DFT results

Task: estimate the r2SCAN meta-GGA result for the (0001) surface of LaIr3 (R-3m) (ending in half a plane of Ir over La).
Answer: outward relaxation of surface Ir atoms relative to the slab center -0.15 angstrom

Task: estimate the r2SCAN meta-GGA result for the (0001) surface of InAl11O17 (P63/mmc) (ending in half a plane of InO over Al).
Answer: E_CBM − E_SS (lowest unoccupied surface state) 0.49 eV and average surface stress (f_xx + f_yy)/2 (positive in tension) -0.8 N/m

Q: What does r²SCAN+rVV10 give for a C12H12CdI2N6(010) slab (#2) (outermost layer H, subsurface C and NH2)?
A: The work of cleavage is 15.7 meV/Å^2 and the average surface stress (f_xx + f_yy)/2 (positive in tension) is 0.1 N/m.

Q: What does HSE06 hybrid DFT give for the (10-10) surface of Na3La9O3(BO3)8 (P-62m) (ending in half a plane of O over 2 La, from the bulk band edges)?
A: The ionization potential (IP) is 6.9 eV.

Q: What does r2SCAN meta-GGA give for the (001) surface of HfNiPtCu (I-4m2) (ending in HfCu over NiPt)?
A: The work function Φ is 4.2 eV.

Q: What does r²SCAN with HSE06 band edges give for Nb on Ti's site in Zn2TiO4 (P4322) (remark: further charges may be stable)?
A: The unpaired-electron count n_unp at a net charge of +1 is 0.00 and the unpaired-electron count n_unp at a net charge of 0 is 1.

Q: What does r²SCAN+rVV10 give for a Mg2Ga2SeS4(0001) slab (#164) (outermost layer S, subsurface Ga)?
A: The outward relaxation of surface S atoms relative to the slab center is 0.01 angstrom.

Task: estimate the r2SCAN meta-GGA result for Cu5Sn2S7 (#5).
Answer: heat of formation -0.4 eV atom⁻¹

Q: What does r²SCAN+rVV10 with HSE06 band edges give for a vacant Te site in CuGa2AsTe2 (#119) (under the most favorable growth conditions for the defect) (remark: further charges may be stable)?
A: The defect formation energy ΔH_D,q (q = -1, E_F = E_V) is 3.22 eV, the defect formation energy ΔH_D,q (q = -2, E_F = E_V) is 3.42 eV and the defect formation energy ΔH_D,q (q = -3, E_F = E_V) is 4.84 eV.

Task: estimate the r2SCAN meta-GGA result for a neutral Al vacancy in Mn3Al9Si (P63/mmc) (site 12k at 0.2 0.41 0.56, Al-rich).
Answer: formation enthalpy 1.4 eV

Task: estimate the HSE06 hybrid DFT result for F substituting for S in BaCuScS3 (#63) (4c site (0, 0.94, 0.25)).
Answer: (+/0) defect level above the top of the valence band 1.74 eV and (+/0) defect level below the bottom of the conduction band 0.03 eV

Task: estimate the r²SCAN+rVV10 with HSE06 band edges result for a vacant S site in MgCd2Se2S (#36) (remark: further charges may be stable).
Answer: zero-phonon line (ZPL) for hole capture at q = +1 1.47 eV, structural relaxation energy after a defect of charge +1 captures a hole 1.13 eV, average phonon energy for hole capture in charge state +1 13 meV, lower-bound Huang-Rhys factor for capture of a hole by the defect with charge +1 89.6 and classical barrier ΔE_b for non-radiative hole capture in the +1 charge state 0.03 eV